Relaxed structures from a DFT study of SiH2I adsorbed on Si-terminated PtSi(011) (axes b < a < c) precovered with 17.7 Pt per nm²

They can include metastable forms and reference structures, such as a clean host or a free molecule. Learned potentials proposed many of the starting structures, and made any amorphous part.

A slab (H2IPt76Si49), relaxed in rev-vdW-DF2 with the first 48 atoms held:
128
Lattice="13.2958 0 0 -5.9615 11.8844 0 0 0 27.5" pbc="T T F"
Si 6.135 1.099 6
Si 12.101 1.52 6
Si 1.321 4.07 6
Si 7.286 4.491 6
Si -3.494 7.041 6
Si 2.472 7.462 6
Si 4.988 10.012 6
Si -2.342 10.433 6
Pt 3.877 0.831 6.859
Pt 8.06 2.352 6.859
Pt -0.938 3.802 6.859
Pt 3.245 5.323 6.859
Pt 7.544 6.773 6.859
Pt -1.569 8.294 6.859
Pt 2.729 9.744 6.859
Pt 6.912 11.265 6.859
Pt 10.164 0.376 7.21
Pt 1.167 1.826 7.21
Pt 5.35 3.347 7.21
Pt 9.648 4.797 7.21
Pt 0.535 6.318 7.21
Pt 4.834 7.768 7.21
Pt -4.279 9.289 7.21
Pt 0.019 10.739 7.21
Si 7.906 0.108 8.069
Si 10.422 2.658 8.069
Si 3.091 3.079 8.069
Si 5.607 5.629 8.069
Si -1.723 6.051 8.069
Si 0.793 8.601 8.069
Si 6.758 9.022 8.069
Si -4.021 11.572 8.069
Si 4.608 0.151 9.099
Si 7.124 2.701 9.099
Si -0.206 3.122 9.099
Si 2.31 5.672 9.099
Si 8.275 6.093 9.099
Si -2.505 8.643 9.099
Si 3.461 9.065 9.099
Si 5.977 11.615 9.099
Pt 0.567 0.984 9.958
Pt 4.866 2.433 9.958
Pt 9.049 3.955 9.958
Pt 0.051 5.405 9.958
Pt 4.234 6.926 9.958
Pt 8.533 8.376 9.958
Pt -0.58 9.897 9.958
Pt 3.719 11.347 9.958
Pt 11.152 1.952 10.244
Pt 2.166 3.429 10.23
Pt 1.522 7.893 10.246
Pt 5.831 9.369 10.235
Pt 6.942 0.463 10.257
Pt 6.344 4.942 10.312
Pt -2.69 6.403 10.253
Pt -3.283 10.887 10.3
Si 8.879 1.698 11.128
Si -1.947 4.264 11.077
Si -0.749 7.633 11.123
Si 1.721 10.206 11.077
Si 2.928 1.273 11.185
Si 4.117 4.621 11.204
Si 6.582 7.217 11.193
Si 7.781 10.565 11.199
Si 0.793 4.657 12.206
Si 4.464 10.604 12.208
Si -0.424 1.239 12.311
Si 5.509 1.677 12.263
Si 8.006 4.272 12.283
Si 3.257 7.189 12.305
Si 9.158 7.612 12.262
Si -1.607 10.206 12.274
Pt 1.561 2.462 12.79
Pt 5.228 8.42 12.811
Pt 10.455 1.048 12.913
Pt 0.831 6.987 12.921
Pt 10.038 5.436 12.977
Pt 0.418 11.377 12.99
Pt -1.184 3.481 13.137
Pt 2.486 9.415 13.131
Pt -3.942 9.882 13.124
Pt 5.678 3.943 13.183
Pt 3.058 5.028 13.243
Pt -1.815 7.946 13.241
Pt 7.811 2.011 13.252
Pt 6.744 10.956 13.264
Pt 3.62 0.487 13.36
Pt 7.27 6.444 13.371
Si 9.807 3.263 14.184
Si 0.178 9.199 14.186
Si -0.967 5.79 14.262
Si 2.69 11.725 14.255
Si 4.397 2.417 14.699
Si 8.067 8.399 14.708
Pt 0.076 1.527 14.902
Pt 3.793 7.426 14.918
Si -4.232 11.636 14.863
Si 5.436 5.64 14.959
Pt 2.253 3.296 15.329
Pt 1.589 5.895 15.429
Pt 5.949 9.226 15.396
Pt 5.247 11.836 15.418
Pt 6.458 1.867 15.849
Pt -0.269 4.12 15.845
Pt -3.18 7.804 15.756
Pt 3.416 10.038 15.813
Pt 10.531 5.161 15.921
Pt 0.912 11.09 15.943
Pt 11.018 2.46 16.043
Pt 1.398 8.398 16.037
Pt 4.439 0.137 16.121
Pt 8.094 6.089 16.067
Pt 8.575 3.438 16.195
Pt -1.06 9.373 16.19
Pt 8.921 0.819 16.377
Pt -0.706 6.766 16.397
Pt 3.738 5.204 16.637
Pt -3.429 10.289 16.639
Pt 7.416 11.205 16.635
Pt 2.056 1.08 16.859
Pt 6.226 4.328 16.858
Pt 5.692 7.06 16.97
Pt 4.18 2.638 17.091
Pt 7.803 8.633 17.218
Si 6.345 5.79 18.872
H 7.151 4.622 19.372
I 8.26 7.53 19.582
H 5.287 6.06 19.896

A slab (H2IPt76Si49), relaxed in rev-vdW-DF2 with the first 48 atoms held:
128
Lattice="13.2958 0 0 -5.9615 11.8844 0 0 0 27.5" pbc="T T F"
Si 6.135 1.099 6
Si 12.101 1.52 6
Si 1.321 4.07 6
Si 7.286 4.491 6
Si -3.494 7.041 6
Si 2.472 7.462 6
Si 4.988 10.012 6
Si -2.342 10.433 6
Pt 3.877 0.831 6.859
Pt 8.06 2.352 6.859
Pt -0.938 3.802 6.859
Pt 3.245 5.323 6.859
Pt 7.544 6.773 6.859
Pt -1.569 8.294 6.859
Pt 2.729 9.744 6.859
Pt 6.912 11.265 6.859
Pt 10.164 0.376 7.21
Pt 1.167 1.826 7.21
Pt 5.35 3.347 7.21
Pt 9.648 4.797 7.21
Pt 0.535 6.318 7.21
Pt 4.834 7.768 7.21
Pt -4.279 9.289 7.21
Pt 0.019 10.739 7.21
Si 7.906 0.108 8.069
Si 10.422 2.658 8.069
Si 3.091 3.079 8.069
Si 5.607 5.629 8.069
Si -1.723 6.051 8.069
Si 0.793 8.601 8.069
Si 6.758 9.022 8.069
Si -4.021 11.572 8.069
Si 4.608 0.151 9.099
Si 7.124 2.701 9.099
Si -0.206 3.122 9.099
Si 2.31 5.672 9.099
Si 8.275 6.093 9.099
Si -2.505 8.643 9.099
Si 3.461 9.065 9.099
Si 5.977 11.615 9.099
Pt 0.567 0.984 9.958
Pt 4.866 2.433 9.958
Pt 9.049 3.955 9.958
Pt 0.051 5.405 9.958
Pt 4.234 6.926 9.958
Pt 8.533 8.376 9.958
Pt -0.58 9.897 9.958
Pt 3.719 11.347 9.958
Pt 11.156 1.946 10.225
Pt -2.687 6.399 10.249
Pt 1.535 7.89 10.217
Pt 6.941 0.461 10.252
Pt 2.172 3.427 10.278
Pt 6.335 4.951 10.269
Pt 5.838 9.379 10.263
Pt -3.29 10.901 10.279
Si 8.887 1.694 11.116
Si -1.943 4.257 11.064
Si -0.734 7.634 11.092
Si 1.719 10.202 11.06
Si 2.937 1.268 11.208
Si 4.118 4.628 11.24
Si 6.599 7.22 11.166
Si 7.772 10.596 11.239
Si 0.819 4.61 12.225
Si 4.449 10.573 12.219
Si -0.413 1.15 12.345
Si 5.579 1.78 12.271
Si 8.105 4.289 12.276
Si 3.253 7.092 12.342
Si 9.255 7.724 12.265
Si -1.554 10.236 12.265
Pt 0.889 6.961 12.842
Pt 5.194 8.369 12.833
Pt 10.498 1.039 12.869
Pt 1.532 2.403 12.866
Pt 5.811 4.077 13.05
Pt 10.072 5.495 13.011
Pt -3.851 10.012 12.98
Pt 0.422 11.444 13.009
Pt -1.207 3.478 13.127
Pt 2.441 9.422 13.126
Pt 7.858 2.014 13.242
Pt -1.748 7.935 13.207
Pt 7.388 6.561 13.329
Pt 3.74 0.622 13.384
Pt 3.09 4.825 13.4
Pt 6.692 10.813 13.374
Si 9.819 3.244 14.232
Si -0.927 5.73 14.197
Si 0.179 9.167 14.21
Si 2.689 11.675 14.217
Si 7.793 8.738 14.539
Si 4.176 2.847 14.661
Si 5.474 6.034 14.717
Pt -0.224 1.331 14.905
Pt 3.48 7.301 14.886
Si 1.986 0.575 15.061
Pt 1.315 5.665 15.328
Pt -3.533 7.519 15.433
Pt 4.929 11.678 15.367
Pt 5.626 9.097 15.534
Pt 6.128 1.577 15.568
Pt 1.894 3.003 15.665
Pt -3.917 10.176 15.799
Pt -0.598 3.922 15.868
Pt 3.082 9.853 15.868
Pt 0.575 10.847 15.947
Pt 10.207 4.923 15.981
Pt -1.471 9.168 15.967
Pt 8.207 3.22 16.051
Pt 5.782 4.157 16.144
Pt 7.776 5.884 16.11
Pt 1.075 8.177 16.136
Pt 10.704 2.262 16.181
Pt -1.865 11.834 16.172
Pt -1.057 6.571 16.341
Pt 8.568 0.62 16.383
Pt 3.429 5.109 16.786
Pt 7.058 11.065 16.784
Pt 5.429 6.839 16.934
Pt 4.009 2.453 17.108
Pt 7.64 8.427 17.084
Pt 1.817 0.995 17.522
Si -5.284 11.315 18.82
H 2.285 0.377 18.994
I -4.291 8.977 19.369
H 7.257 11.597 20.075

A slab (H2IPt76Si49), relaxed in rev-vdW-DF2 with the first 48 atoms held:
128
Lattice="13.2958 0 0 -5.9615 11.8844 0 0 0 27.5" pbc="T T F"
Si 6.135 1.099 6
Si 12.101 1.52 6
Si 1.321 4.07 6
Si 7.286 4.491 6
Si -3.494 7.041 6
Si 2.472 7.462 6
Si 4.988 10.012 6
Si -2.342 10.433 6
Pt 3.877 0.831 6.859
Pt 8.06 2.352 6.859
Pt -0.938 3.802 6.859
Pt 3.245 5.323 6.859
Pt 7.544 6.773 6.859
Pt -1.569 8.294 6.859
Pt 2.729 9.744 6.859
Pt 6.912 11.265 6.859
Pt 10.164 0.376 7.21
Pt 1.167 1.826 7.21
Pt 5.35 3.347 7.21
Pt 9.648 4.797 7.21
Pt 0.535 6.318 7.21
Pt 4.834 7.768 7.21
Pt -4.279 9.289 7.21
Pt 0.019 10.739 7.21
Si 7.906 0.108 8.069
Si 10.422 2.658 8.069
Si 3.091 3.079 8.069
Si 5.607 5.629 8.069
Si -1.723 6.051 8.069
Si 0.793 8.601 8.069
Si 6.758 9.022 8.069
Si -4.021 11.572 8.069
Si 4.608 0.151 9.099
Si 7.124 2.701 9.099
Si -0.206 3.122 9.099
Si 2.31 5.672 9.099
Si 8.275 6.093 9.099
Si -2.505 8.643 9.099
Si 3.461 9.065 9.099
Si 5.977 11.615 9.099
Pt 0.567 0.984 9.958
Pt 4.866 2.433 9.958
Pt 9.049 3.955 9.958
Pt 0.051 5.405 9.958
Pt 4.234 6.926 9.958
Pt 8.533 8.376 9.958
Pt -0.58 9.897 9.958
Pt 3.719 11.347 9.958
Pt 2.157 3.436 10.223
Pt 1.52 7.898 10.229
Pt 5.831 9.369 10.228
Pt 6.942 0.455 10.259
Pt 11.153 1.954 10.252
Pt 6.348 4.941 10.299
Pt -2.685 6.401 10.258
Pt -3.289 10.881 10.312
Si 8.886 1.688 11.128
Si -1.933 4.263 11.093
Si -0.771 7.655 11.131
Si 1.726 10.198 11.079
Si 2.913 1.279 11.162
Si 4.117 4.621 11.184
Si 6.597 7.211 11.187
Si 7.775 10.574 11.202
Si 5.508 1.66 12.246
Si 0.802 4.68 12.229
Si 4.447 10.595 12.207
Si -0.427 1.234 12.335
Si 8.029 4.264 12.277
Si 3.223 7.144 12.312
Si 9.177 7.615 12.269
Si -1.614 10.187 12.281
Pt 1.549 2.459 12.776
Pt 5.195 8.382 12.773
Pt 10.461 1.05 12.935
Pt 0.829 7.038 12.857
Pt 10.042 5.435 12.972
Pt 0.404 11.373 12.974
Pt 5.707 3.918 13.129
Pt 7.821 1.998 13.249
Pt -1.164 3.506 13.161
Pt 2.474 9.435 13.155
Pt -3.952 9.887 13.154
Pt 6.691 10.935 13.238
Pt 3.612 0.498 13.318
Pt 3.098 4.954 13.26
Pt -1.813 7.937 13.303
Pt 7.273 6.431 13.368
Si 9.809 3.257 14.191
Si 0.192 9.186 14.221
Si 2.689 11.724 14.269
Si -0.92 5.829 14.374
Si 4.357 2.44 14.658
Si 8.032 8.399 14.677
Pt 0.097 1.39 14.856
Si 5.372 5.654 14.873
Pt 3.685 7.417 14.88
Si -3.929 11.45 15.099
Pt 2.198 3.228 15.32
Pt 1.464 5.816 15.27
Pt 5.867 9.167 15.308
Pt 5.219 11.776 15.455
Pt -3.234 7.766 15.749
Pt 6.39 1.797 15.775
Pt 3.349 10.006 15.85
Pt -0.317 3.978 15.872
Pt 10.471 5.096 15.861
Pt 0.839 11.052 15.872
Pt 4.338 0.09 16.11
Pt 10.956 2.386 16.055
Pt 8.048 6.017 16.103
Pt 1.387 8.303 16.128
Pt 8.506 3.367 16.189
Pt -1.137 9.325 16.22
Pt 8.872 0.756 16.42
Pt 7.465 11.042 16.46
Pt 3.657 5.218 16.599
Pt 6.14 4.291 16.654
Pt -0.77 6.573 16.675
Pt 1.964 1.09 16.914
Pt 5.67 6.971 16.853
Pt 4.131 2.626 17.055
Pt 7.816 8.506 17.094
Pt -3.444 10.23 17.182
Si -0.063 8.305 18.129
H -0.682 6.817 18.494
H 1.01 8.525 19.14
I -1.942 9.652 19.434

A slab (H2IPt76Si49), relaxed in rev-vdW-DF2 with the first 48 atoms held:
128
Lattice="13.2958 0 0 -5.9615 11.8844 0 0 0 27.5" pbc="T T F"
Si 6.135 1.099 6
Si 12.101 1.52 6
Si 1.321 4.07 6
Si 7.286 4.491 6
Si -3.494 7.041 6
Si 2.472 7.462 6
Si 4.988 10.012 6
Si -2.342 10.433 6
Pt 3.877 0.831 6.859
Pt 8.06 2.352 6.859
Pt -0.938 3.802 6.859
Pt 3.245 5.323 6.859
Pt 7.544 6.773 6.859
Pt -1.569 8.294 6.859
Pt 2.729 9.744 6.859
Pt 6.912 11.265 6.859
Pt 10.164 0.376 7.21
Pt 1.167 1.826 7.21
Pt 5.35 3.347 7.21
Pt 9.648 4.797 7.21
Pt 0.535 6.318 7.21
Pt 4.834 7.768 7.21
Pt -4.279 9.289 7.21
Pt 0.019 10.739 7.21
Si 7.906 0.108 8.069
Si 10.422 2.658 8.069
Si 3.091 3.079 8.069
Si 5.607 5.629 8.069
Si -1.723 6.051 8.069
Si 0.793 8.601 8.069
Si 6.758 9.022 8.069
Si -4.021 11.572 8.069
Si 4.608 0.151 9.099
Si 7.124 2.701 9.099
Si -0.206 3.122 9.099
Si 2.31 5.672 9.099
Si 8.275 6.093 9.099
Si -2.505 8.643 9.099
Si 3.461 9.065 9.099
Si 5.977 11.615 9.099
Pt 0.567 0.984 9.958
Pt 4.866 2.433 9.958
Pt 9.049 3.955 9.958
Pt 0.051 5.405 9.958
Pt 4.234 6.926 9.958
Pt 8.533 8.376 9.958
Pt -0.58 9.897 9.958
Pt 3.719 11.347 9.958
Pt 11.15 1.951 10.236
Pt 2.167 3.426 10.245
Pt 1.517 7.891 10.237
Pt 5.826 9.372 10.231
Pt 6.941 0.459 10.255
Pt 6.343 4.941 10.288
Pt -2.687 6.405 10.255
Pt -3.279 10.892 10.306
Si 8.876 1.694 11.123
Si -1.941 4.26 11.071
Si -0.764 7.652 11.126
Si 1.721 10.202 11.081
Si 2.924 1.273 11.206
Si 4.123 4.617 11.216
Si 6.602 7.213 11.157
Si 7.78 10.573 11.184
Si 0.802 4.65 12.217
Si 4.465 10.582 12.208
Si -0.423 1.219 12.306
Si 5.51 1.696 12.275
Si 8.037 4.261 12.273
Si 3.205 7.128 12.319
Si 9.212 7.639 12.251
Si -1.605 10.233 12.288
Pt 1.543 2.453 12.823
Pt 5.176 8.343 12.759
Pt 10.457 1.046 12.886
Pt 0.815 6.996 12.886
Pt 10.062 5.443 12.982
Pt 0.416 11.397 12.988
Pt -1.187 3.469 13.131
Pt 5.714 3.981 13.139
Pt 2.483 9.421 13.14
Pt -3.927 9.911 13.121
Pt 6.722 10.931 13.237
Pt 7.821 2.002 13.252
Pt 3.076 4.96 13.296
Pt 7.341 6.459 13.315
Pt -1.807 7.968 13.265
Pt 3.617 0.528 13.397
Si 9.798 3.257 14.19
Si 0.184 9.203 14.206
Si -0.99 5.771 14.251
Si 2.701 11.696 14.271
Si 4.332 2.556 14.651
Si 8.129 8.421 14.686
Pt 0.003 1.437 14.893
Si 5.575 5.863 14.889
Pt 3.728 7.328 14.925
Si -4.198 11.605 14.916
Pt 5.942 9.099 15.228
Pt 1.47 5.836 15.349
Pt 2.147 3.244 15.395
Pt 5.143 11.751 15.369
Pt 6.346 1.778 15.736
Pt -0.384 4.044 15.834
Pt 3.354 9.938 15.844
Pt 10.416 5.082 15.925
Pt 0.839 11.011 15.921
Pt -3.293 7.718 15.993
Pt 10.91 2.377 16.055
Pt 8.431 3.384 16.142
Pt 7.944 6.036 16.1
Pt 1.32 8.311 16.068
Pt 4.365 0.051 16.153
Pt -1.143 9.306 16.19
Pt 8.822 0.756 16.402
Pt -0.82 6.702 16.389
Pt 6.019 4.297 16.55
Pt 7.333 11.117 16.561
Pt -3.491 10.24 16.744
Pt 3.501 5.127 16.798
Pt 1.957 1.024 16.9
Pt 4.108 2.532 17.072
Pt 5.532 6.974 17.236
Pt 7.806 8.543 17.216
Si 4.331 5.739 18.832
I 5.811 9.076 18.881
H 5.146 4.857 19.721
H 3.342 6.474 19.684

A slab (H2IPt76Si49), relaxed in rev-vdW-DF2 with the first 48 atoms held:
128
Lattice="13.2958 0 0 -5.9615 11.8844 0 0 0 27.5" pbc="T T F"
Si 6.135 1.099 6
Si 12.101 1.52 6
Si 1.321 4.07 6
Si 7.286 4.491 6
Si -3.494 7.041 6
Si 2.472 7.462 6
Si 4.988 10.012 6
Si -2.342 10.433 6
Pt 3.877 0.831 6.859
Pt 8.06 2.352 6.859
Pt -0.938 3.802 6.859
Pt 3.245 5.323 6.859
Pt 7.544 6.773 6.859
Pt -1.569 8.294 6.859
Pt 2.729 9.744 6.859
Pt 6.912 11.265 6.859
Pt 10.164 0.376 7.21
Pt 1.167 1.826 7.21
Pt 5.35 3.347 7.21
Pt 9.648 4.797 7.21
Pt 0.535 6.318 7.21
Pt 4.834 7.768 7.21
Pt -4.279 9.289 7.21
Pt 0.019 10.739 7.21
Si 7.906 0.108 8.069
Si 10.422 2.658 8.069
Si 3.091 3.079 8.069
Si 5.607 5.629 8.069
Si -1.723 6.051 8.069
Si 0.793 8.601 8.069
Si 6.758 9.022 8.069
Si -4.021 11.572 8.069
Si 4.608 0.151 9.099
Si 7.124 2.701 9.099
Si -0.206 3.122 9.099
Si 2.31 5.672 9.099
Si 8.275 6.093 9.099
Si -2.505 8.643 9.099
Si 3.461 9.065 9.099
Si 5.977 11.615 9.099
Pt 0.567 0.984 9.958
Pt 4.866 2.433 9.958
Pt 9.049 3.955 9.958
Pt 0.051 5.405 9.958
Pt 4.234 6.926 9.958
Pt 8.533 8.376 9.958
Pt -0.58 9.897 9.958
Pt 3.719 11.347 9.958
Pt 11.154 1.958 10.236
Pt 2.163 3.433 10.238
Pt 1.525 7.901 10.249
Pt 5.83 9.376 10.232
Pt 6.944 0.456 10.258
Pt 6.345 4.946 10.296
Pt -2.685 6.4 10.258
Pt -3.289 10.883 10.302
Si 8.879 1.694 11.13
Si -1.94 4.262 11.089
Si -0.749 7.637 11.129
Si 1.735 10.205 11.098
Si 2.909 1.277 11.174
Si 4.115 4.627 11.203
Si 6.586 7.219 11.181
Si 7.777 10.567 11.207
Si 5.51 1.654 12.24
Si 0.809 4.67 12.22
Si 4.458 10.626 12.226
Si -0.417 1.245 12.308
Si 8.034 4.245 12.278
Si 3.231 7.185 12.308
Si 9.171 7.601 12.259
Si -1.614 10.188 12.275
Pt 1.555 2.468 12.811
Pt 5.202 8.408 12.786
Pt 10.487 1.094 12.885
Pt 0.844 7.015 12.906
Pt 10.038 5.431 12.989
Pt 0.397 11.367 12.964
Pt 5.699 3.929 13.107
Pt -3.952 9.869 13.135
Pt -1.17 3.513 13.163
Pt 2.499 9.474 13.182
Pt 3.588 0.471 13.334
Pt 7.831 1.981 13.278
Pt 3.092 5.005 13.282
Pt 7.264 6.425 13.348
Pt -1.812 7.935 13.257
Pt 6.728 10.958 13.269
Si 9.817 3.256 14.222
Si 0.177 9.206 14.201
Si -0.965 5.787 14.294
Si 2.737 11.773 14.384
Si 4.315 2.447 14.592
Si 7.995 8.387 14.656
Pt 0.015 1.503 14.893
Si 5.366 5.687 14.856
Pt 3.688 7.449 14.892
Si -4.253 11.64 14.865
Pt 5.841 9.245 15.326
Pt 2.253 3.288 15.394
Pt 1.511 5.875 15.4
Pt 5.094 11.842 15.379
Pt 6.366 1.873 15.631
Pt -3.224 7.782 15.779
Pt -0.302 4.069 15.888
Pt 10.49 5.137 15.941
Pt 3.331 9.998 15.943
Pt 0.848 11.098 15.873
Pt 4.363 0.133 16.085
Pt 10.977 2.437 16.121
Pt 8.056 6.063 16.105
Pt 1.321 8.371 16.09
Pt 8.521 3.417 16.188
Pt -1.118 9.366 16.181
Pt -0.762 6.742 16.432
Pt 8.855 0.79 16.643
Pt 6.15 4.339 16.642
Pt 3.692 5.222 16.634
Pt 7.333 11.171 16.564
Pt -3.483 10.278 16.654
Pt 5.665 7.02 16.835
Pt 1.98 1.079 16.868
Pt 7.805 8.59 17.039
Pt 4.15 2.632 17.22
Si 5.239 1.619 18.957
I 7.851 1.787 19.032
H 5.124 0.143 19.147
H 4.984 2.305 20.264

A slab (Pt76Si48), relaxed in rev-vdW-DF2 with the first 48 atoms held:
124
Lattice="13.2958 0 0 -5.9615 11.8844 0 0 0 27.5" pbc="T T F"
Si 6.135 1.099 6
Si 12.101 1.52 6
Si 1.321 4.07 6
Si 7.286 4.491 6
Si -3.494 7.041 6
Si 2.472 7.462 6
Si 4.988 10.012 6
Si -2.342 10.433 6
Pt 3.877 0.831 6.859
Pt 8.06 2.352 6.859
Pt -0.938 3.802 6.859
Pt 3.245 5.323 6.859
Pt 7.544 6.773 6.859
Pt -1.569 8.294 6.859
Pt 2.729 9.744 6.859
Pt 6.912 11.265 6.859
Pt 10.164 0.376 7.21
Pt 1.167 1.826 7.21
Pt 5.35 3.347 7.21
Pt 9.648 4.797 7.21
Pt 0.535 6.318 7.21
Pt 4.834 7.768 7.21
Pt -4.279 9.289 7.21
Pt 0.019 10.739 7.21
Si 7.906 0.108 8.069
Si 10.422 2.658 8.069
Si 3.091 3.079 8.069
Si 5.607 5.629 8.069
Si -1.723 6.051 8.069
Si 0.793 8.601 8.069
Si 6.758 9.022 8.069
Si -4.021 11.572 8.069
Si 4.608 0.151 9.099
Si 7.124 2.701 9.099
Si -0.206 3.122 9.099
Si 2.31 5.672 9.099
Si 8.275 6.093 9.099
Si -2.505 8.643 9.099
Si 3.461 9.065 9.099
Si 5.977 11.615 9.099
Pt 0.567 0.984 9.958
Pt 4.866 2.433 9.958
Pt 9.049 3.955 9.958
Pt 0.051 5.405 9.958
Pt 4.234 6.926 9.958
Pt 8.533 8.376 9.958
Pt -0.58 9.897 9.958
Pt 3.719 11.347 9.958
Pt 11.15 1.954 10.246
Pt 2.163 3.428 10.228
Pt 1.521 7.896 10.246
Pt 5.831 9.37 10.228
Pt 6.941 0.461 10.258
Pt 6.346 4.944 10.307
Pt -2.688 6.403 10.258
Pt -3.283 10.887 10.307
Si 8.876 1.698 11.13
Si -1.946 4.264 11.081
Si -0.753 7.64 11.13
Si 1.721 10.206 11.081
Si 2.926 1.273 11.189
Si 4.113 4.625 11.195
Si 6.593 7.215 11.188
Si 7.78 10.568 11.195
Si 0.792 4.662 12.21
Si 4.459 10.605 12.21
Si -0.432 1.242 12.304
Si 5.505 1.667 12.259
Si 8.016 4.263 12.282
Si 3.235 7.184 12.304
Si 9.172 7.61 12.259
Si -1.613 10.204 12.282
Pt 1.551 2.461 12.788
Pt 5.217 8.403 12.787
Pt 10.454 1.057 12.911
Pt 0.826 6.999 12.91
Pt 10.039 5.433 12.99
Pt 0.41 11.375 12.99
Pt -1.183 3.492 13.145
Pt 5.68 3.94 13.139
Pt 2.484 9.434 13.145
Pt -3.949 9.882 13.139
Pt 3.062 5.016 13.247
Pt 6.728 10.958 13.247
Pt 7.812 2.006 13.258
Pt -1.817 7.948 13.259
Pt 3.612 0.492 13.369
Pt 7.279 6.435 13.369
Si 9.8 3.263 14.206
Si 0.171 9.205 14.207
Si -0.974 5.79 14.279
Si 2.694 11.732 14.277
Si 4.384 2.445 14.678
Si 8.051 8.386 14.678
Pt 0.061 1.494 14.886
Si 5.413 5.675 14.898
Pt 3.727 7.436 14.885
Si -4.214 11.617 14.9
Pt 2.226 3.286 15.326
Pt 5.893 9.229 15.325
Pt 1.545 5.878 15.4
Pt 5.213 11.821 15.402
Pt 6.44 1.845 15.81
Pt -3.188 7.788 15.808
Pt -0.293 4.09 15.855
Pt 10.512 5.143 15.945
Pt 3.374 10.032 15.854
Pt 0.883 11.084 15.944
Pt 4.416 0.126 16.131
Pt 10.997 2.437 16.06
Pt 8.084 6.069 16.131
Pt 1.369 8.378 16.061
Pt 8.552 3.423 16.215
Pt -1.077 9.365 16.216
Pt 8.899 0.805 16.414
Pt -0.729 6.747 16.417
Pt 3.721 5.222 16.616
Pt 7.389 11.164 16.616
Pt 6.189 4.335 16.701
Pt -3.44 10.277 16.704
Pt 2.029 1.077 16.865
Pt 5.696 7.019 16.863
Pt 4.17 2.648 17.061
Pt 7.837 8.59 17.061
